{"formula": "Sb2Se2Te", "sg": "R3m, No. 160", "xc": "rVV10", "theoretical band gap [eV]": 0.28}
{"formula": "AgNCO", "sg": "Pm, No. 6", "case": "Pm configuration, 0% heteroatomic pairs", "xc": "rVV10", "V/N [Å3/atom]": 14.3}
{"formula": "LiFePb2O6", "sg": "I4/m", "xc": "LDA+U", "total magnetic moment per atom [μ_B/atom]": 0.21}
{"formula": "NiLuF5", "sg": "C2/c, No. 15", "xc": "DFT-PBEsol", "remark": "doubtful", "directionally averaged hole effective mass (harmonic mean) [m0]": 7.325}
{"formula": "CrP2Se6", "sg": "R3, No. 146", "xc": "DFT-HSE06", "mean density of states in a window of roughly ±0.2 eV centred on EF [states/eV per atom]": 0.185, "DOS spin polarization near EF [%]": 99.85, "maximum spin magnetic moment on a single atom [μ_B]": 3.074}
{"formula": "CdZnSn2Te4", "sg": "P3m1, No. 156", "case": "+2% biaxial strain in (0001), no Poisson relaxation", "xc": "DFT-HSE06", "theoretical band gap [eV]": 0.65}
{"formula": "trigonal barium disilicide", "case": "-1.6% strain applied along the [11-20] axis", "experiment": "unstrained BaSi2 (phase not stated): band gap = 1.3 eV (indirect, approximate)", "xc": "DFT-PBEsol", "theoretical band gap [eV]": 0.00}
{"formula": "YPdAu4", "sg": "F-43m", "xc": "DFT-r2SCAN", "heat of formation [eV atom⁻¹]": -0.51}
{"formula": "HgMgGe2P4", "sg": "I-4, No. 82", "case": "+2.4% strain applied along the [001] axis", "xc": "PBEsol+D3", "me* [m0]": 0.11}
{"formula": "Sc2PtCoGa4", "sg": "Amm2", "xc": "DFT (LDA)", "remark": "doubtful: it includes the strain energy of another functional's geometry", "heat of formation [eV atom⁻¹]": -0.75}
{"formula": "Pt7Nb", "sg": "Fm-3m, No. 225", "xc": "DFT-PBEsol", "crystal density [g/cc]": 19.86, "average nearest-neighbor distance ⟨dNN⟩ [Å]": 2.783, "lattice constant a [Å]": 7.872, "Pt-site bond length averaged over the 12 nearest neighbours [Å]": 2.783}
{"formula": "Ti2TaNbCo2Al10", "sg": "I4/mmm", "xc": "MACE-MPA-0 (machine-learned potential)", "Voigt-Reuss-Hill Poisson ratio ν_VRH": 0.315, "aggregate compressional wave velocity VP [km/s]": 6.288, "transverse acoustic velocity vT in polycrystalline form [km/s]": 3.271, "elastic-constant Debye temperature TD [K]": 439.5}
{"formula": "Co3FeSc2", "sg": "R-3m, No. 166", "case": "under biaxial strain of -1.6% in the (0001) plane", "xc": "DFT (LDA)", "mean density of states in a window of roughly ±0.2 eV centred on EF [states/eV per atom]": 1.004, "DOS spin polarization near EF [%]": -22.52, "maximum spin magnetic moment on a single atom [μ_B]": 1.288}
{"formula": "palmierite-type barium orthovanadate", "case": "under biaxial strain of +2% in the (0001) plane", "xc": "DFT-PBEsol", "me* [m0]": 1.93}
{"formula": "CoCl3", "sg": "R-3", "xc": "rev-vdW-DF2", "elastic modulus C33 [GPa]": 29.11, "elastic modulus C44 [GPa]": 6.09, "Voigt-Reuss-Hill Poisson ratio ν_VRH": 0.263}
{"formula": "Y4Ru4Ga", "sg": "C2/m", "xc": "SevenNet-0 (machine-learned potential)", "Hill shear modulus [GPa]": 21.74, "E_VRH [GPa]": 60.91, "Voigt-Reuss-Hill Poisson ratio ν_VRH": 0.401, "aggregate compressional wave velocity VP [km/s]": 4.281, "transverse acoustic velocity vT in polycrystalline form [km/s]": 1.740, "elastic-constant Debye temperature TD [K]": 211.5}
{"formula": "WCd3N4", "sg": "I-42m, No. 121", "xc": "DFT-PBEsol", "V/N [Å3/atom]": 15.1}
{"formula": "Ag3Ta", "sg": "Fm-3m, No. 225", "xc": "PET-OMAD-S (machine-learned potential)", "V/N [Å3/atom]": 16.6}
{"formula": "ZnAu2SiS3Se", "sg": "Cm, No. 8", "xc": "DFT-PBEsol", "remark": "doubtful: it relaxed to a cell whose proportions differ from the given one's by over 8%", "bulk modulus [GPa]": 40}
{"formula": "In3CuLu4", "sg": "P4/mmm, No. 123", "xc": "PET-OMat-S (machine-learned potential)", "heat of formation [eV atom⁻¹]": -0.39}
{"formula": "SnLa", "sg": "Cmcm, No. 63", "case": "+4.5% shear, axes [100] and [010]", "xc": "r2SCAN+SOC", "mean density of states in a window of roughly ±0.2 eV centred on EF [states/eV per atom]": 0.757, "mean carrier speed at the Fermi energy [10⁵ m/s]": 3.426}
{"formula": "Ga2Ba3O6", "sg": "I4/mmm, No. 139", "case": "P = 5 GPa", "xc": "DFT-PBEsol", "directionally averaged hole effective mass (harmonic mean) [m0]": 1.141}
{"formula": "alpha-Ga4GeO8", "sg": "C2/m", "case": "+1.5% uniaxial strain along [010]", "xc": "DFT-PBEsol", "elastic strain energy [meV atom⁻¹]": 2.021, "uniaxial stress (+ tensile, − compressive) [GPa]": 4.083}
{"formula": "Co4Hf3Ge4", "sg": "Immm, No. 71", "xc": "DFT-PBEsol", "mean density of states in a window of roughly ±0.4 eV centred on EF [states/eV per atom]": 0.683}
{"formula": "C24H12B2N4S4", "sg": "P-1, No. 2", "case": "P = 2 GPa", "xc": "DFT (LDA)", "lowest optical-branch frequency at the BZ center (negative for an imaginary mode) [1/cm]": 43.93}
{"formula": "SnMg2S4", "sg": "I-42m, No. 121", "xc": "DFT-r2SCAN", "V/N [Å3/atom]": 25.3}
{"formula": "Mg2Cd2SSe3", "sg": "P3m1, No. 156", "xc": "PET-OMAD-S (machine-learned potential)", "lowest optical-branch frequency at the BZ center (negative for an imaginary mode) [1/cm]": 29.86}
{"formula": "Al5Pt4Ir", "sg": "P4/mmm, No. 123", "xc": "vdW-DF3-opt1", "V/N [Å3/atom]": 14.2}
{"formula": "Ni5Co", "sg": "P4/mmm, No. 123", "xc": "PET-OMat-S (machine-learned potential)", "Hill shear modulus [GPa]": 95.17, "E_VRH [GPa]": 246.5, "elastic modulus C11 [GPa]": 361.1, "elastic modulus C12 [GPa]": 84.66, "elastic modulus C13 [GPa]": 158.6, "elastic modulus C33 [GPa]": 279.4}
{"formula": "MoNbSeTe3", "sg": "P3m1", "case": "on the lattice of MoVSeTe3", "xc": "DFT-HSE06", "total magnetic moment per atom [μ_B/atom]": 0.15}
{"formula": "ThK4Se4", "sg": "C2/m, No. 12", "xc": "DFT-PBEsol", "remark": "doubtful", "directionally averaged hole effective mass (harmonic mean) [m0]": 1.374}
{"formula": "Al8N4P2SbAs", "sg": "Cm, No. 8", "xc": "DFT-PBEsol", "V/N [Å3/atom]": 15.1}